Simulation summary

[r2SCAN+U] CdVF6 [P-1]: net magnetization = 0.11 T
[r2SCAN+U shifted to the HSE06 gap] monoclinic U₃Cs₄Si₄O₁₇ [Cm, No. 8]: long-wavelength refractive index = 1.76, electronic dielectric constant = 3.08, index of refraction at 589 nm = 1.80, birefringence in the long-wavelength limit = 0.122, double refraction for 589 nm light = 0.182, absorption threshold for vertical transitions at α = 1 μm⁻¹ = 2.65 eV
[r²SCAN] tetragonal In₄Pd₅Zr [P4/mmm, No. 123]: 5p-projected electron count per In site in the occupied bands = 2.1, occupied In 5p band center relative to the Fermi level = -3.73 eV
[r²SCAN] Sr2Au3Sn5 [Ibam], 119Sn Mössbauer spectrum: average isomer shift relative to CaSnO₃ or SnO₂ = 2.16 mm/s
[r2SCAN+rVV10] rhombohedral Pt₃CoO₈ [R3̄m, No. 166]: cohesion energy calculated with SO coupling = 4.42 eV atom⁻¹
[r²SCAN] orthorhombic Pt₆Ni₂LaCaB₂ [Cmmm, No. 65]: 5d-projected electron count per La site in the occupied bands = 2.1, occupied La 5d band center relative to the Fermi level = -2.99 eV, 4f-projected electron count per La site in the occupied bands = 0.2, occupied La 4f band center relative to the Fermi level = -1.94 eV, 3d-projected electron count per Ni site in the occupied bands = 8.8, occupied Ni 3d band center relative to the Fermi level = -1.33 eV
[r²SCAN] trigonal AlPt₆La₂ [P3̄m1, No. 164]: small-sphere absorption in water over the 400–700 nm range = 12 μm²/μm³, small-sphere absorption in water over the 700–1350 nm range = 4.9 μm²/μm³
[r2SCAN+rVV10] trigonal Sn₂TeS₆ [P3̄1m, No. 162]: modulus of rigidity (G) = 19.0 GPa, modulus of elasticity = 47.8 GPa, negative ratio of transverse to axial strain = 0.26, ρ = 4.32 g/cm³, bulk modulus under hydrostatic loading = 24.2 GPa, universal anisotropy index A^U = 4.6
[r2SCAN+rVV10 shifted to the HSE06 gap] monoclinic CsBr₄ [P2₁/c, No. 14]: n at 589 nm along the indicatrix axis 42° from the crystallographic c axis = 1.69, principal refractive index at 589 nm (18° from a) = 2.67, b-axis refractive index at 589 nm = 2.68
[r2SCAN with spin–orbit coupling] monoclinic ZnLa₂S₄ [P2₁/m, No. 11]: hole-band spin splitting = 0.00 meV, VB spin-splitting coefficient α = 0.00 eV Å, spin splitting of the conduction band = 0.00 meV, conduction-band spin-splitting coefficient α = 0.00 eV Å
[r²SCAN] Bi3CmRu4O14 [R-3m]: average partial charge on bismuth by Bader partitioning = 1.99 e, average QTAIM charge on Cm = 2.16 e, average partial charge on ruthenium by Bader partitioning = 1.86 e, average partial charge on oxygen by Bader partitioning = -1.11 e
[r²SCAN] monoclinic Ge₁₃Si₁₈P [Pm, No. 6]: resistivity × MFP, worst axis = 510 ×10⁻¹⁶ Ω m²
[r2SCAN with spin–orbit coupling] monoclinic Sn₂MgSrSe₄ [P2/m, No. 10]: hole-band spin splitting = 0.00 meV, VB spin-splitting coefficient α = 0.00 eV Å, spin splitting of the conduction band = 0.00 meV, conduction-band spin-splitting coefficient α = 0.00 eV Å
[r²SCAN] tetragonal SnCa₄S₅ [I4/mmm, No. 139]: energy separation between the two highest valence bands = 2.81 eV
[r2SCAN+U] trigonal CoRbSbF₆ [P3, No. 143]: 5p-projected electron count per Sb site in the occupied bands = 1.1, mean energy of the filled antimony 5p states measured from the valence band edge = -4.75 eV, 2p-projected electron count per F site in the occupied bands = 5.7, mean energy of the filled fluorine 2p states measured from the valence band edge = -3.90 eV
[r2SCAN+rVV10] Fr2TlBr4 [I4/mmm]: minimum Tl–Br interatomic distance = 2.83 angstrom, minimum Fr–Br interatomic distance = 3.62 angstrom